monoclinic Sc3Bi2Te in No. 12
functional: r²SCAN+rVV10
Sc–Bi nearest-neighbor distance: 2.96 Å
Sc–Te nearest-neighbor distance: 2.98 Å

orthorhombic Y2MoTe3O12 in No. 62
functional: r²SCAN+rVV10
Mo–O nearest-neighbor distance: 1.72 Å
Te–O nearest-neighbor distance: 1.84 Å
Y–O nearest-neighbor distance: 2.22 Å

orthorhombic Rh5AgZn6 in No. 71
functional: r2SCAN
Rh–Zn nearest-neighbor distance: 2.55 Å
Ag–Zn nearest-neighbor distance: 2.65 Å

orthorhombic Pr2Zn3Ge6 in No. 63
functional: r2SCAN
minimum Ge–Ge interatomic distance: 2.47 Å
Zn–Ge nearest-neighbor distance: 2.53 Å
Pr–Ge nearest-neighbor distance: 3.13 Å

tetragonal HfTi2InB in No. 123
functional: r2SCAN
Ti–B nearest-neighbor distance: 2.18 Å
Hf–B nearest-neighbor distance: 2.27 Å
Hf–In nearest-neighbor distance: 3.08 Å

orthorhombic Ca8Pd2Au3 in No. 65
functional: r2SCAN
Ca–Pd nearest-neighbor distance: 3.06 Å
Ca–Au nearest-neighbor distance: 3.07 Å

Y4ScRh5 in P4/mmm
functional: r2SCAN
Sc–Rh nearest-neighbor distance: 2.83 Å
Y–Rh nearest-neighbor distance: 2.94 Å

monoclinic Ni3Rh2Ir2 in No. 12
functional: r2SCAN
Ni–Ir nearest-neighbor distance: 2.57 Å
Ni–Rh nearest-neighbor distance: 2.59 Å